Within r2SCAN+rVV10, C₂₁H₁₄IN (#2) is found to have an average QTAIM charge of C of 0.01 e, an average QTAIM charge of H of 0.07 e, an average QTAIM charge of N of -1.29 e and an average QTAIM charge of I of 0.13 e. ordered ScIn₀.₅Ga₀.₅ (#51) was studied in DFT (r2SCAN), where its average QTAIM charge of Sc equals 1.34 e, its average QTAIM charge of In equals -1.21 e and its average QTAIM charge of Ga equals -1.46 e. Within DFT (r2SCAN), Y₂AsS (#166) is found to have an average QTAIM charge of Y of 1.79 e, an average QTAIM charge of As of -1.95 e and an average QTAIM charge of S of -1.63 e. PbMg(BO₃)₂ (#148) was studied in DFT (r2SCAN), where its average QTAIM charge of Pb equals 2.24 e, its average QTAIM charge of Mg equals 1.78 e, its average QTAIM charge of B equals 2.42 e and its average QTAIM charge of O equals -1.48 e. Within DFT (r2SCAN), Cd₆TiO₈ (#225) is found to have an average QTAIM charge of Cd of 1.28 e, an average QTAIM charge of Ti of 2.35 e and an average QTAIM charge of O of -1.26 e. Within r2SCAN+U, Sr2CeCrO6 (P21/c) is found to have an average QTAIM charge of Sr of 1.62 e, an average QTAIM charge of Ce of 2.30 e, an average QTAIM charge of Cr of 2.10 e and an average QTAIM charge of O of -1.27 e. Within DFT (r2SCAN), Sr2Pd4ZnSn3 (P-4m2) is found to have an average QTAIM charge of Sr of 1.43 e, an average QTAIM charge of Pd of -0.88 e, an average QTAIM charge of Zn of 0.20 e and an average QTAIM charge of Sn of 0.15 e. cobalt hydroxychloride (#12) was studied in r2SCAN+U, where its average QTAIM charge of Co equals 1.40 e, its average QTAIM charge of O equals -1.28 e, its average QTAIM charge of H equals 0.58 e and its average QTAIM charge of Cl equals -0.72 e. Within r2SCAN+rVV10, Cs3Ca2Cl6 (I4/mmm) is found to have an average QTAIM charge of Cs of 0.85 e, an average QTAIM charge of Ca of 1.27 e and an average QTAIM charge of Cl of -0.85 e. Within r2SCAN+rVV10, Eu₂AtBr₃ (#186) is found to have an average QTAIM charge of Eu of 1.51 e, an average QTAIM charge of At of -0.69 e and an average QTAIM charge of Br of -0.77 e. Within DFT (r2SCAN), Ca2YPt (P4mm) is found to have an average QTAIM charge of Ca of 1.06 e, an average QTAIM charge of Y of 0.24 e and an average QTAIM charge of Pt of -2.35 e. K₄EuGe₂Se₆ (#5) was studied in r2SCAN+rVV10, where its average QTAIM charge of K equals 0.80 e, its average QTAIM charge of Eu equals 1.49 e, its average QTAIM charge of Ge equals 0.79 e and its average QTAIM charge of Se equals -1.05 e.